compound, symmetry, system, functional, remark, result
rhombohedral SnIn5, #155, -, PBE, -, average DOS within approximately ±0.2 eV of the Fermi level 0.474 states/eV per atom
NaCl-type ZnS, -, -, PBE, doubtful, average DOS within approximately ±0.2 eV of the Fermi level 0.113 states/eV per atom
rhombohedral PtCo3Si4, #146, -, PBEsol, -, average DOS within approximately ±0.2 eV of the Fermi level 0.432 states/eV per atom
rhombohedral NbAl2SrO6, #155, -, r2SCAN, -, average DOS within approximately ±0.2 eV of the Fermi level 0.457 states/eV per atom
Ti4Co5Ni, P4/mmm, +1% biaxial strain in the (110) plane, PBEsol, -, average DOS within approximately ±0.2 eV of the Fermi level 1.179 states/eV per atom; degree of spin polarisation around EF -18.88 %; maximum spin magnetic moment on a single atom 0.501 μB; E_strain 2.722 meV per atom; mean biaxial stress (tension positive) 3.357 GPa
alpha-WP2, -, "+3% strain along [010], no Poisson relaxation", PBE, -, average DOS within approximately ±0.2 eV of the Fermi level 0.321 states/eV per atom
Hf2GeSn, P3m1, -, revTPSS, -, average DOS within approximately ±0.2 eV of the Fermi level 0.829 states/eV per atom; avg. Fermi velocity vF 4.911 10⁵ m/s
tetragonal Al2RuCo, #123, -, PBE, -, average DOS within approximately ±0.2 eV of the Fermi level 0.575 states/eV per atom; avg. Fermi velocity vF 3.823 10⁵ m/s; Hill shear modulus 110.2 GPa; E_Hill 276.6 GPa; c11 302.4 GPa; c12 122.1 GPa
hcp Ag, #194, "(0001) biaxial strain, ε = -3.6%", PBE, -, average DOS within approximately ±0.2 eV of the Fermi level 0.281 states/eV per atom; avg. Fermi velocity vF 13.72 10⁵ m/s; mean biaxial stress (tension positive) -7.802 GPa
monoclinic Pd2TiTaSi4, #6, under 5 GPa pressure, PBEsol, -, average DOS within approximately ±0.2 eV of the Fermi level 0.393 states/eV per atom
rhombohedral WZrC2, #166, -, r2SCAN, -, average DOS within approximately ±0.2 eV of the Fermi level 0.273 states/eV per atom; avg. Fermi velocity vF 6.078 10⁵ m/s
orthorhombic InMn3Ti3P, #38, at the lattice parameters of Ti3Mn3InAs, LDA, doubtful, average DOS within approximately ±0.2 eV of the Fermi level 0.907 states/eV per atom; degree of spin polarisation around EF -17.37 %; maximum spin magnetic moment on a single atom 2.219 μB